DFT results

HgC4N2H14Cl4 (P21/c)
functional: G0W0@r²SCAN
calculated G0W0 band gap: 4.44 eV

Cs3O4 (Fdd2)
functional: r2SCAN
bulk modulus B: 25 GPa

ordered HgSe0.25S0.75 (P3121)
functional: r2SCAN
mean atomic volume: 26 A^3/atom

FeMgO12P3Ti (R3c)
functional: r²SCAN+U
density: 3.17 g cm⁻³
E_compound − E_competing phases: 3 meV/atom

Ga2O5Sr2 (Pbca), Mg at an interstitial site (Mg_i)
functional: r²SCAN, against HSE06's band edges
donor transition level below the conduction band minimum: 1.08 eV
depth of the defect's deepest level from the nearer band edge: 1.08 eV

Ge2IrLa3 (Pnma), (100) slab
functional: PBEsol
surface formation energy: 1.0 J m⁻²

CaIn2 (P63/mmc)
functional: r²SCAN+rVV10
magnetic moment: 0.0 Bohr magnetons per atom

BiIn7Si8O28 (C2)
functional: a fit to the RPA's screening (on r²SCAN's bands)
screening parameter: 1.39 Å⁻¹

Ag7MgZn4 (P-1)
functional: r2SCAN
mean atomic volume: 16 A^3/atom

Nb10C7 (C2/m)
functional: r²SCAN+rVV10
mean atomic volume: 13 A^3/atom

BiNbO4 (P-1), (001) surface
functional: r²SCAN+rVV10
remark: about 0.6 eV less on a face of like energy
electron affinity χ from a semilocal functional: 3.99 eV
ionisation potential from a semi-local functional: 6.95 eV

Hf2Ni4Si4Zr (Immm)
functional: r2SCAN
magnetic moment: 0.0 Bohr magnetons per atom

bismuth copper oxytelluride (BiCuOTe) (P4/nmm)
functional: r²SCAN+rVV10
calculated minimum direct band gap: 0.41 eV

CHfTa (P3m1)
functional: r2SCAN
mean atomic volume: 15 A^3/atom

Gd2I2Sn (P-3m1)
functional: r²SCAN+rVV10
density: 6.34 g cm⁻³
E_compound − E_competing phases: -10 meV/atom
cohesive energy per atom: 4.27 eV/atom

B4TiV (Immm)
functional: r2SCAN
G-modulus: 263 GPa
modulus of elasticity: 599 GPa